Computed values

(0001) face of beta-Si3N4 with a mixed termination of 6.0 Cl and 6.0 NH per square nanometre, surface cell area 1.50 nm² / HSE06-D3(BJ)//r2SCAN+rVV10 (remark: one edge is a state of the slab's back) / highest occupied level of the slab (relative to vacuum): -7.08 eV / lowest unoccupied level of the slab (relative to vacuum): -2.04 eV
Si(100) slab with HF uptake of 3.4 molecules per square nanometre, built from the bare p(2×2) surface with buckled dimers, 1.18 nm² supercell / HSE06//r2SCAN+rVV10 (remark: r2SCAN+rVV10 missed its lab check on level shifts) / highest occupied level of the slab (relative to vacuum): -6.25 eV / lowest unoccupied level of the slab (relative to vacuum): -4.47 eV
chlorinated α-Al2O3(0001), with 5.1 terminal Cl and 5.1 bridging OH per nm², etch step *AlCl + *OH + HF(g) + HF(g) → *AlCl-F + HF(g) + H2O(g) (HF turning OH into H2O, with a second HF as the proton's relay), 1.37 nm² cell / r2SCAN+rVV10 / highest occupied level of the slab (after the step, with any gaseous product gone, relative to vacuum): -8.79 eV / lowest unoccupied level of the slab (after the step, with any gaseous product gone, relative to vacuum): -2.85 eV / change in the cell's outward dipole (after the step, with any gaseous product gone, from the surface before the step): -0.04 e Å
single-silanol-terminated (101) surface of α-cristobalite SiO2 with a hydroxyl density of 4.9 nm⁻², etch step (*O)TiF3 + HF(g) → *OH + TiF4(g) (HF breaking the last Ti-O back bond; once the site has reacted with 2 HF; Ti in place of the reacting Si atom; the site also has a dative bond to *OH), cell area 1.63 nm² / r2SCAN+rVV10 / highest occupied level of the slab (before the step, relative to vacuum): -8.22 eV / lowest unoccupied level of the slab (before the step, relative to vacuum): -3.83 eV / change in the cell's outward dipole (at the transition state, from the surface before the step): -0.16 e Å
F/Si0.5Ge0.5(100)-(2×1) at a coverage of one F on each dimer atom, etch step (*Si)SiF3 + HF(g) → *SiH + SiF4(g) (HF breaking the last Si-Si back bond; once the site has reacted with 2 F2), site: Si, initial bonds (Å): F 1.56, F 1.58, F 1.59, Si 2.34, bond broken: 2.34 Å, cell area: 1.22 nm² / r2SCAN+rVV10 (remark: its k-points omit Γ, so the gap may be too wide; may include the relief of strain in an etched pit; one random arrangement of the alloy; other bonds change too) / highest occupied level of the slab (after the step, with any gaseous product gone, relative to vacuum): -7.09 eV / lowest unoccupied level of the slab (after the step, with any gaseous product gone, relative to vacuum): -5.45 eV
F/Ge(100)-(2×1) with F-Ge-Ge-F dimers, etch step (*Ge)2(*GeF)GeF + F2(g) → (*Ge)2GeF2 + *GeF2 (F2 breaking the Ge-Ge dimer bond), cell area 1.28 nm² / r2SCAN+rVV10 (remark: its k-points omit Γ, so the gap may be too wide) / highest occupied level of the slab (before the step, relative to vacuum): -7.30 eV / lowest unoccupied level of the slab (before the step, relative to vacuum): -5.94 eV / highest occupied level of the slab (after the step, with any gaseous product gone, relative to vacuum): -7.32 eV / lowest unoccupied level of the slab (after the step, with any gaseous product gone, relative to vacuum): -5.96 eV
initially pristine wurtzite ZnO(10-10) with HCl adsorbed at 4.5 nm⁻², 1.34 nm² supercell / r2SCAN+rVV10 / highest occupied level of the slab (relative to vacuum): -7.09 eV / lowest unoccupied level of the slab (relative to vacuum): -5.73 eV
hydroxylated monoclinic HfO2(-111), with 2.3 terminal OH and 2.3 bridging OH per nm², after replacing 0.8 OH per nm² by Cl, 1.31 nm² supercell / HSE06//r2SCAN+rVV10 / highest occupied level of the slab (relative to vacuum): -7.35 eV / lowest unoccupied level of the slab (relative to vacuum): -1.53 eV
4H-SiC(0001), with one OH on each top Si atom, 0.98 nm² cell / r2SCAN+rVV10 (remark: on the hexagonally stacked one of this polytype's two terraces) / highest occupied level of the slab (relative to vacuum): -5.79 eV / lowest unoccupied level of the slab (relative to vacuum): -3.00 eV